TASK run on Ag9Ge2O8(NO3) [P1] finished: computed excess of the least direct gap over the band gap in TASK = 0.12 eV
TASK run on Sr2Si5N8 [Pmn21] finished: computed excess of the least direct gap over the band gap in TASK = 0.00 eV
TASK run on CaB2C2 [I4/mcm] finished: computed excess of the least direct gap over the band gap in TASK = 0.16 eV
TASK run on MgBe2N2 [P-3m1] finished: computed excess of the least direct gap over the band gap in TASK = 1.36 eV
TASK run on BeGeN2 [I-42d] finished: computed excess of the least direct gap over the band gap in TASK = 0.07 eV
TASK run on Cd4BeTe5 [I-4] finished: computed excess of the least direct gap over the band gap in TASK = 0.00 eV
TASK run on Mg4TiN4 [P-1] finished: computed excess of the least direct gap over the band gap in TASK = 0.18 eV
TASK run on Zr3SnO8 [P1] finished: computed excess of the least direct gap over the band gap in TASK = 0.02 eV
TASK run on Ba4OF6 [P4_2/nmc] finished: computed excess of the least direct gap over the band gap in TASK = 0.00 eV
TASK run on CdZn4S5 [P3m1] finished: computed excess of the least direct gap over the band gap in TASK = 0.00 eV
TASK run on MgAl2GeN4 [I-42m] finished: computed excess of the least direct gap over the band gap in TASK = 0.00 eV
TASK run on Ba2CaUO6 [P2_1/c] finished: computed excess of the least direct gap over the band gap in TASK = 0.00 eV
TASK run on Sr2MgGe2O7 [P-42_1m] finished: computed excess of the least direct gap over the band gap in TASK = 0.09 eV
TASK run on thortveitite (Sc2Si2O7) [C2/m] finished: computed excess of the least direct gap over the band gap in TASK = 0.16 eV
TASK run on MgIn2GeN4 [Pmn2_1] finished: computed excess of the least direct gap over the band gap in TASK = 0.00 eV
TASK run on Sr2YAg5S6 [C2/m] finished: computed excess of the least direct gap over the band gap in TASK = 0.03 eV
TASK run on GaAl3N4 [Cm] finished: computed excess of the least direct gap over the band gap in TASK = 0.00 eV
TASK run on chalcopyrite CdGeP2 [I-42d] finished: computed excess of the least direct gap over the band gap in TASK = 0.00 eV
TASK run on stannite Cu2ZnSiTe4 finished: computed excess of the least direct gap over the band gap in TASK = 0.12 eV
TASK run on NOF [P2_12_12_1] finished: computed excess of the least direct gap over the band gap in TASK = 0.21 eV
TASK run on Li2(BF4)F [C2/c] finished: computed excess of the least direct gap over the band gap in TASK = 0.00 eV
TASK run on Ca3UO6 [R-3] finished: computed excess of the least direct gap over the band gap in TASK = 0.00 eV